- gaseous HfCp(OMe)3, name: (cyclopentadienyl)trimethoxohafnium: r²SCAN-D4//ωB97X-D3(BJ) (remark: not checked against measurements) vertical ionization potential 8.13 eV, adiabatic ionisation potential (AIP) 7.77 eV